{"formula": "barium lead niobium oxide BaPbNb₂O₆", "sg": "P4/mmm", "xc": "r2SCAN meta-GGA", "ΔHf [eV atom⁻¹]": -2.64}
{"formula": "ScAlO3", "sg": "R32", "xc": "DFT-LDA", "remark": "doubtful: it includes the strain energy of another functional's geometry", "ΔHf [eV atom⁻¹]": -3.58}
{"formula": "Zr2CoCu", "sg": "Pm", "xc": "DFT (PBEsol)", "ΔHf [eV atom⁻¹]": -0.26}
{"formula": "yttrium scandium aluminum nitride Y₂Sc₄AlN₇", "sg": "R3m", "xc": "PET-OMat-S (machine-learned potential)", "ΔHf [eV atom⁻¹]": -1.73}
{"formula": "hafnium molybdenum niobium nitride Hf₂MoNb₂N₅", "sg": "I4mm", "xc": "PET-OMAD-S (machine-learned potential)", "ΔHf [eV atom⁻¹]": -1.33}
{"formula": "Co₅CuSn₂ intermetallic", "sg": "Pmm2", "xc": "MACE-MPA-0 (machine-learned potential)", "ΔHf [eV atom⁻¹]": 0.08}
{"formula": "barium strontium chromium oxide BaSr₂Cr₃O₉", "sg": "P1", "xc": "PBE+U", "ΔHf [eV atom⁻¹]": -2.56}
{"formula": "indium gold antimonide InAu₂Sb₃", "sg": "Imm2", "xc": "DFT (PBE)", "ΔHf [eV atom⁻¹]": -0.02}
{"formula": "cobalt nickel silicide CoNi₄Si₁₀", "sg": "C2/m", "xc": "DFT-LDA", "remark": "doubtful: it includes the strain energy of another functional's geometry", "ΔHf [eV atom⁻¹]": -0.48}
{"formula": "CoAg₃ intermetallic", "sg": "Pmmm", "xc": "DFT (PBE)", "remark": "doubtful: it includes the strain energy of another functional's geometry", "ΔHf [eV atom⁻¹]": 0.33}
{"formula": "manganese niobium sulfide MnNbS₄", "sg": "P6̄m2", "xc": "PBE+D3(BJ)", "remark": "not the ground state", "ΔHf [eV atom⁻¹]": -0.86}
{"formula": "copper aluminum sulfide Cu₃Al₂S₆", "sg": "R3", "xc": "DFT (PBEsol)", "ΔHf [eV atom⁻¹]": -0.57}
{"formula": "AsGa₂P", "sg": "F4̄3m", "xc": "SevenNet-0 (machine-learned potential)", "ΔHf [eV atom⁻¹]": -0.39}
{"formula": "Au₂CuIn₃Sn₆ intermetallic", "sg": "Cm", "xc": "r2SCAN meta-GGA", "remark": "doubtful: it includes the strain energy of another functional's geometry", "ΔHf [eV atom⁻¹]": 0.04}
{"formula": "BaO₆SbTa", "sg": "F4̄3m", "xc": "LAK", "ΔHf [eV atom⁻¹]": -2.67}
{"formula": "CdSSe₃Zn₃", "sg": "R3m", "xc": "DFT (PBEsol)", "ΔHf [eV atom⁻¹]": -0.65}